Calculated properties

crystal; symmetry; case; method; remark; result
Ca₃LaAl₈; #160; -; vdW-DF-cx; -; near-Fermi-level density of states (DOS, window half-width ≈ 0.4 eV) 0.533 states/eV per atom
Hf₃Zr₇Ga₃Sb₃; #189; neutral Hf_{Zr} (15-fold site), 32-atom supercell; SG4; -; near-Fermi-level density of states (DOS, window half-width ≈ 0.4 eV) 0.617 states/eV per atom
YPt₂Zn; #123; neutral V_{Zn}, 32-atom supercell; HSE; -; near-Fermi-level density of states (DOS, window half-width ≈ 0.4 eV) 0.186 states/eV per atom
Mn₄CrO₈; #12; neutral V_{Mn} (site 1 of 3), 26-atom supercell; r²SCAN; not the ground state; "near-Fermi-level density of states (DOS, window half-width ≈ 0.4 eV) 0.106 states/eV per atom; spin polarization near the Fermi level 97.73 %; net spin magnetic moment per cell 29 Bohr magnetons; maximum spin magnetic moment on a single atom 4.129 Bohr magnetons"
Ba₃RuCu₂O₉; #164; neutral V_{Ba} (site 1 of 2), 30-atom supercell; WC; -; "near-Fermi-level density of states (DOS, window half-width ≈ 0.4 eV) 0.665 states/eV per atom; net spin magnetic moment per cell 0.001 Bohr magnetons; maximum spin magnetic moment on a single atom 0.000 Bohr magnetons"
CuAl2-type AgIn₂; -; -; BEEF-vdW; -; near-Fermi-level density of states (DOS, window half-width ≈ 0.4 eV) 0.442 states/eV per atom
Pd3Ag; Cmmm; Zn substituting for Pd (next to 4 Ag and 8 Pd), 1 in 27; HSEsol; -; near-Fermi-level density of states (DOS, window half-width ≈ 0.4 eV) 0.639 states/eV per atom
Ca₂MgAu₄Ga₃; #115; Li_{Au} (site 1 of 3), 1 out of 16; HSE; -; near-Fermi-level density of states (DOS, window half-width ≈ 0.4 eV) 0.400 states/eV per atom
LaY₂Pd₉; #123; -; vdW-DF3-opt1; -; near-Fermi-level density of states (DOS, window half-width ≈ 0.4 eV) 0.509 states/eV per atom
Pd₁₂Ag₃Cu; #123; neutral V_{Pd} (site 3 of 5), 32-atom supercell; BEEF-vdW; -; near-Fermi-level density of states (DOS, window half-width ≈ 0.4 eV) 0.997 states/eV per atom
6R-TaSe₂; #160; Pd_{Ta} (site 2 of 2), 1 out of 8; HISS; -; near-Fermi-level density of states (DOS, window half-width ≈ 0.4 eV) 0.228 states/eV per atom
Ru₂RhPt; #99; -; GGA-PBEsol; -; near-Fermi-level density of states (DOS, window half-width ≈ 0.4 eV) 1.051 states/eV per atom